- orthorhombic Ag₂Rb₄SbAs in Amm2: r2SCAN+rVV10 electron density of states mass 0.54 m_e, effective density of conduction states at 300 K 9.9e+18 per cm³, distance to the next conduction band 0.11 eV, hole mass 3.5 m_e, hole density of states mass 7.2 m_e, effective density of valence states at 300 K 4.9e+20 per cm³
- triclinic CaMoO₆Se in P1̄: r2SCAN meta-GGA electron density of states mass 6.5 m_e, effective density of conduction states at 300 K 4.1e+20 per cm³, distance to the next conduction band 0.01 eV, hole mass 7.5 m_e, hole density of states mass 9.2 m_e, effective density of valence states at 300 K 7e+20 per cm³